Calculated properties

## amorphous In-Ga-O with In:Ga = 1:5, O atom (bonded to 1 In and 2 Ga; 3.22 Å from the defect) at interstitial H (charge +1; as a hydroxyl; nearest metals Ga at 2.4 Å, Ga at 2.5 Å, Ga at 2.6 Å, In at 2.8 Å and Ga at 2.8 Å)
DFT-r2SCAN results
remark: such values missed their lab check; a learned potential made the glass
C_Q(¹⁷O): 5.19 MHz
asymmetry η<sub>Q</sub> of the quadrupole coupling tensor: 0.65

## amorphous In-Ga-Zn-O (In:Ga:Zn = 1:1:2), O atom (bonded to 2 In and 2 Zn; 3.87 Å from the defect) at interstitial H (charge +1; as a hydroxyl; nearest metals Ga at 2.4 Å, Zn at 2.5 Å, Ga at 2.7 Å, Zn at 2.8 Å and In at 2.9 Å)
LAK on r2SCAN geometries results
remark: such values missed their lab check; a learned potential made the glass
C_Q(¹⁷O): 1.61 MHz

## amorphous Ga<sub>2</sub>O<sub>3</sub> (a-Ga<sub>2</sub>O<sub>3</sub>), O atom (bonded to 3 Ga; 2.94 Å from the defect) at an O vacancy (charge 0; the missing O was bonded to 3 Ga; nearest metals Ga at 1.6 Å, Ga at 1.7 Å, Ga at 1.8 Å, Ga at 3.2 Å and Ga at 3.4 Å)
HSE06 on r2SCAN geometries results
remark: such values missed their lab check; a learned potential made the glass
C_Q(¹⁷O): 5.27 MHz

## tungsten silicide WSi<sub>2</sub> (I4/mmm), C interstitial, most stable site, C taken from diamond
PBEsol on rescaled r2SCAN geometries results
remark: not checked against measurements
solution energy without ZPE correction: 4.47 eV

## hydroxylated hexagonal La<sub>2</sub>O<sub>3</sub>(0001) with 10.0 × 10¹⁴ OH per cm², band of the O-H stretch of weakly hydrogen-bonded OH bonded to Hf and two La (one mode per cell) at the reacting site after the step O-H* + O-HfCl3* → (O)2HfCl2* + HCl (earlier: HfCl4 binds at O-H and loses Cl as HCl), 1.2 nm² cell
rev-vdW-DF2 results
remark: not checked against measurements; one of several forms of this termination; the product may have lower forms
I<sub>IR</sub> per cell (E ⊥ surface): 0.5 km/mol

## θ-CuAl<sub>2</sub>(001) (Al-terminated)/TiN(001) CSL interface with Ti in place of Al, one solute atom per 0.72 nm², matched at 1:4 surface cells, rotated by 0°, TiN strained by 0.3% and 0.3%
RPBE results
remark: the same calculation in r2SCAN missed its lab check; an idealized interface, with no sites tried inside the TiN
change in ideal work of separation per segregant atom, Rice-Wang thermodynamic model, segregant on the CuAl<sub>2</sub> fracture surface (negative if embrittling): 0.30 eV

## homogeneous gas-phase protolytic reaction between Sc(NH<sub>2</sub>)Br<sub>2</sub> and NH<sub>3</sub> producing Sc(NH<sub>2</sub>)<sub>2</sub>Br and HBr
collision-limit rate theory on CCSD(T)//ωB97X-D3(BJ) results
remark: the same calculation in ωB97M-V missed its lab check on rates; no saddle was found, and the real rate may be far lower; the pair may be trapped as a complex
log10 k<sub>∞</sub> at 100 °C (upper limit, k<sub>∞</sub> in cm³ molecule⁻¹ s⁻¹): -24.5
log10 k<sub>∞</sub> at 200 °C (upper limit, k<sub>∞</sub> in cm³ molecule⁻¹ s⁻¹): -21.2
log10 k<sub>∞</sub> at 300 °C (upper limit, k<sub>∞</sub> in cm³ molecule⁻¹ s⁻¹): -19.0
log10 k<sub>∞</sub> at 400 °C (upper limit, k<sub>∞</sub> in cm³ molecule⁻¹ s⁻¹): -17.4

## interstitial C near the nitrided SiO<sub>2</sub>/4H-SiC(11-20) interface, 2.3 Å into the 4H-SiC from interface 2, bonded to 1 C + 1 N + 1 Si at charge +2, bonded to 4 Si at charge -1
DFT-r2SCAN results
remark: one site in one model; shallow levels aren't counted; the defect moves or rebonds away from this site; its depth differs with its charge
lowest-formation-energy charge state with the Fermi level at the valence band edge of 4H-SiC: 1 e
thermodynamically stable charge state with the Fermi level at the 4H-SiC CBM: -1 e

## ruthenium on Si sites in the tetragonal WSi<sub>2</sub>(110) / Ti-terminated TiN(111) coincidence interface, most stable site, one solute atom per 0.71 nm², matched at 4:9 surface cells, rotated by 0.2°, TiN strained by 1.2% and 0.4%
DFT-r2SCAN results
remark: an idealized interface, with no sites tried inside the TiN
d<sub>min</sub>(Ru-W) at the Ru solute: 2.55 Å
d<sub>min</sub>(Ru-Ti) at the Ru solute: 2.59 Å
d<sub>min</sub>(Ru-Si) at the Ru solute: 2.60 Å
d<sub>min</sub>(Ru-N) at the Ru solute: 3.30 Å
Bader charge of the Ru solute: -0.88 e
Hirshfeld magnetic moment of the ruthenium solute: 0.00 Bohr magnetons

## α-cristobalite SiO2(101) with 4.9 single silanols per nm², band of the antisymmetric N-C stretch of CH3 bonded to N (mixed with the rock of CH3 bonded to N; 3 modes per cell) at the reacting site after the step O-H* + Mo(NMe2)4 → O-Mo(NMe2)3* + HNMe2, 1.6 nm² cell
rev-vdW-DF2 results
remark: such values missed their lab check in r2SCAN+rVV10; the product may have lower forms
intensity-weighted mean harmonic frequency: 1135 cm⁻¹

## amorphous In-Ga-O with In:Ga = 1:1, In atom (neighbours O at 2.10, 2.12, 2.13, 2.13 and 2.20 Å; nearest metal Ga at 2.95 Å; 2.36 Å from the defect) at an O vacancy (charge +2; the missing O was bonded to 1 In and 2 Ga; nearest metals Ga at 1.9 Å, Ga at 2.1 Å, In at 2.4 Å, In at 3.4 Å and In at 3.6 Å)
HSE06 on r2SCAN geometries results
remark: such values missed their lab check, which had only other elements; a learned potential made the glass; the sign means little, as η is near 1
C_Q (e²qQ/h) of ¹¹⁵In: 217 MHz
asymmetry η<sub>Q</sub> of the quadrupole coupling tensor: 0.95

## zinc-blende GaAs (F-43m), F on As's site, charge +2, C2v symmetry, atom: the defect's F, with 2 Ga as neighbours
HSE06 at r2SCAN's lattice results
Einstein wavenumber ν̃_E in the stiffest direction with the remaining atoms held fixed (supercell of 64 sites, one k-point): 213 cm⁻¹

## homogeneous gas reaction in which TiH<sub>3</sub>I and SiH<sub>4</sub> swap ligands to yield TiH<sub>4</sub> and SiH<sub>3</sub>I
transition-state theory with Eckart tunneling on r2SCAN-D4//ωB97X-D3(BJ) results
remark: not checked against measurements
log10 rate constant (cm3 molecule-1 s-1, 100 °C, high-P limit): -28.0
log10 rate constant (cm3 molecule-1 s-1, 200 °C, high-P limit): -24.0
log10 rate constant (cm3 molecule-1 s-1, 300 °C, high-P limit): -21.4
log10 rate constant (cm3 molecule-1 s-1, 400 °C, high-P limit): -19.7

## hydroxylated monoclinic HfO2(-111), with 2.3 terminal OH and 2.3 bridging OH per nm², surface Hf atom (bonded to 6 O, and to Cl of the adsorbate; 1.5 Å below the adsorbate-free surface's top heavy atom) beside intact adsorbed SiCl2, coverage 0.76 per nm²
PBEsol ΔSCF on r2SCAN+rVV10 geometries results
remark: its lab check passed, but had no case like this; its calibration, in a metal, may not carry over; at best metastable, as a reacted form is lower; less sure, as electrons probably drifted into a level that the hole pulls down; less sure for a transition metal in a compound
Hf 4f7/2 BE (vs. E<sub>vac</sub> of the adsorbate-free surface, one-point calibration to experiment): 21.18 eV

## NbB2 (P6/mmm), O trapped at a vacancy of Nb, O next to 2 B, including the vacancy's formation, O taken from O2 gas, removed Nb referred to the pure element
PBEsol on rescaled r2SCAN geometries results
remark: not checked against measurements; the real crystal is probably full of vacancies, unlike this ideal one
solution energy without ZPE correction: 2.19 eV
solution energy including r2SCAN zero-point energy: 2.26 eV

## Ce-for-Hf substitution at the (010)-plane 180° ferroelectric domain wall in o-phase (Pca2_1) HfO<sub>2</sub>, with the tetragonal pattern kept and the polar layers in register, charge 0, defect at (0, 0, 0) of the non-polar parent's cell, one defect per 53 Å² of wall, wall moving with oxygen staying in its cation tetrahedron
LDA on r2SCAN+rVV10 geometries results
remark: not checked against measurements; may be far too low, as this method favours a form midway through the step
activation energy for motion of an equal area of pristine domain wall: 0.191 eV

## clean Ir(111), Cl atom (bonded to W, and to Ir of the surface; Cl-W 2.55 Å, Cl-surface Ir 2.40 Å; one of 2 alike) of intact adsorbed WCl5, coverage 0.98 per nm²
r2SCAN on r2SCAN+rVV10 geometries results
ground-state q<sub>Bader</sub>(Cl): -0.43 e
q<sub>Bader</sub>(Cl) with the core hole (hole charge included): 0.01 e
number of electrons gained by the adsorbate on core-hole formation from Bader analysis, which overestimates the charge transfer: 0.71

## corundum (Al<sub>2</sub>O<sub>3</sub>), complex of a Ge-on-Al substitution and a C-on-Al substitution, in its lowest form at each charge
DFT-HSE06 results
remark: the supercell may bias an open shell's anisotropy; a charge isn't stable at this strain; not checked against measurements
thermodynamic transition level ε(+2/+1) relative to the valence band maximum under +2% biaxial strain in the (001) plane: 4.440 eV

## O vacancy near the interface of amorphous HfO<sub>2</sub> on single-layer WSe<sub>2</sub>, 1.5 Å into the amorphous HfO2 from interface 2, total charge +1, reaction: H in the O vacancy → the vacancy + H on a nearby anion
r2SCAN+rVV10 results
remark: one path at one site in one model; may include a change elsewhere in the stack; only H's modes are counted; not checked against measurements
zero-point vibrational energy (ZPVE) correction to the forward barrier height, with H: -0.060 eV
ΔE<sub>ZPE</sub>‡ (forward, D): -0.042 eV
change in reverse barrier height due to zero-point energy, H case: -0.178 eV
ΔE<sub>ZPE</sub>,rev (D): -0.126 eV
ZPE(final state) − ZPE(initial state), H isotope: 0.118 eV
change in reaction energy due to zero-point energy, deuterated: 0.084 eV

## amorphous In-Zn-O with In:Zn = 1:5, Zn atom (neighbours O at 1.90, 1.99, 2.03 and 2.06 Å; nearest metal Zn at 2.68 Å; 2.35 Å from the defect) at interstitial H (charge +1; as a hydroxyl; nearest metals Zn at 2.3 Å, Zn at 2.4 Å, In at 2.5 Å, In at 2.7 Å and Zn at 2.9 Å)
LAK ΔSCF on r2SCAN geometries results
remark: not checked against measurements; a learned potential made the glass; without the cell's charged background, about 0.2 eV higher per unit of positive charge
zinc 2p core-level binding energy minus its mean value in the film without defects: 0.31 eV

## the gas-phase abstraction Sc(Me-amd)Cp2 + H → Sc(CH3NC(CH3)NCH2)Cp2 + H2, Me-amd: N,N'-dimethylacetamidinate
r2SCAN-D4//ωB97X-D3(BJ) results
remark: the same calculation in ωB97M-V missed its lab check on activation energies
activation enthalpy at 298 K relative to the separated reactants on the doublet surface: -24.7 kJ mol⁻¹

## reaction Ru(cyclo[CCHCHCHCHCH])(chd)* → Ru(chd)* + cyclo[CCHCHCHCHCH]* on Ru(0001) precovered with 7.5 CO per nm², 1.59 nm² cell, chd: 1,3-cyclohexadiene
harmonic transition-state theory on r2SCAN+rVV10//rev-vdW-DF2 results
remark: the same calculation in rev-vdW-DF2 missed its lab check on clean surfaces' barriers; an adsorbate's ring lies on the surface, and has nearly left its metal
log₁₀ of the forward rate constant k<sub>f</sub> (s⁻¹) at 200 °C: 6.9
log₁₀ of the forward rate constant k<sub>f</sub> (s⁻¹) at 300 °C: 7.9
log₁₀ of the forward rate constant k<sub>f</sub> (s⁻¹) at 400 °C: 8.6

## SiBr3N(CH3)2 adsorbed on Mo/Si-terminated tetragonal MoSi2(110)
RPBE//rev-vdW-DF2 results
remark: the same calculation in rev-vdW-DF2 missed its lab check on binding energies; an adsorbate has partly split
harmonic Gibbs free energy of adsorption at 10 Pa and 200 °C: 0.75 eV
harmonic Gibbs free energy of adsorption at 10 Pa and 300 °C: 1.03 eV
harmonic Gibbs free energy of adsorption at 10 Pa and 400 °C: 1.30 eV

## bond scission CH<sub>3</sub>CH<sub>2</sub>I(a) → CH<sub>3</sub>CHI(a) + H(a) on Mo(110) with an ethylbenzene adlayer of 1.7 molecules/nm², 1.75 nm² cell, PhEt: ethylbenzene
harmonic transition-state theory on rev-vdW-DF2 results
remark: this method missed its lab check on clean surfaces' barriers; the barrier may be far too high, as the path may not begin at the reactant's lowest pose; the layer rearranges into a higher form than its reference, and a lower one may exist; the search may have missed a lower arrangement of the layer; the path may rise further; any barrier to entering the layer is left out; only an estimate, as no saddle converged; further bonds break past the saddle
log10 of the reactive sticking probability at 300 °C, assuming no blocking by the layer: -6.6